Calculated properties

When tungsten(VI) sulfide in P4/ncc is calculated with r2SCAN+D3(BJ), the lattice constant a is 5.798 Å, the lattice constant c is 11.38 Å, the density is 4.860 g/cm³, the mean distance to the nearest neighbour is 2.188 Å and the mean spacing of the layers is 5.691 Å.